First-principles data

Q: What does DFT-r2SCAN give for an O vacancy with one H 2.4 Å away (charge 0; as H on metal; the missing O was bonded to 3 In and 1 Ga; the metals nearest to the vacant site are Ga at 1.6 Å, In at 2.3 Å, In at 2.5 Å, In at 3.6 Å and Ga at 3.8 Å) in a-In–Ga–Zn–O with cation ratio In:Ga:Zn = 3:1:1 (remark: not checked against measurements; a learned potential made the glass; it may ionize in a larger cell; this form is never the stable one in HSE06)?
A: The RMS field spread σ_B of the whole In, Ga and H EPR hyperfine pattern about its center of gravity is 142.4 mT, the standard deviation of the full EPR spectrum due to In, Ga and H hyperfine splittings excluding the largest-contributing nucleus is 32.9 mT and the participation ratio (PR) of the spin density as a fraction of a roughly 170-atom cell is 0.030.

Task: estimate the HSE06 on r²SCAN geometries result for an O vacancy holding one H (charge 0; with one electron trapped on metals) in a-In–Ga–Zn–O with cation ratio In:Ga:Zn = 4:2:3 (remark: not checked against measurements; a learned potential made the glass; such forms are almost never the stable ones; most sites may ionize in a larger cell; some sites have a separate and much higher structure than the next lower charge's).
Answer: square root of the second central moment of the full In, Ga and H EPR hyperfine pattern (mean over 12 sites) 318.6 mT, standard deviation σ of the entire electron paramagnetic resonance spectrum due to indium, gallium and hydrogen hyperfine splittings, smallest of 12 sites 47.4 mT, maximum standard deviation of the full EPR spectrum due to In, Ga and H hyperfine coupling among 12 sites 706.0 mT and 1σ spread among 12 sites in the standard deviation of the whole electron spin resonance pattern due to indium, gallium and hydrogen hyperfine splittings 214.7 mT